Computed values

Bi2CrO4(SeO4)2 (C2/c), (011) surface / r2SCAN+rVV10 (remark: the crystal distorts in a learned potential) / semilocal IP 7.63 eV / electron affinity χ from a semilocal functional 4.91 eV
(010)-oriented Ra2Ba2O(O2)3 surface (Cmmm) / r2SCAN+rVV10 (remark: from the mean of two faces 0.6 eV apart; about 0.5 eV less on a face of like energy; the crystal distorts in a learned potential) / semilocal IP 3.47 eV / electron affinity χ from a semilocal functional 0.79 eV
(100)-oriented Ca2GeSe4 surface (Pnma), atoms: as cut, against: water / r2SCAN+rVV10 / semilocal IP 4.00 eV / electron affinity χ from a semilocal functional 1.83 eV / driving force for photocatalytic hydrogen evolution at pH 7 (semilocal DFT) 2.19 eV / E(O₂/H₂O) − E_VBM (semilocal DFT, pH 7) -1.26 eV / semilocal min(HER margin, OER margin) at pH = 7 -1.26 eV
(001)-oriented TlIn4Al5F30 surface (P-1) / r2SCAN+rVV10 (remark: from the mean of two faces 0.5 eV apart) / semilocal IP 10.83 eV / electron affinity χ from a semilocal functional 6.26 eV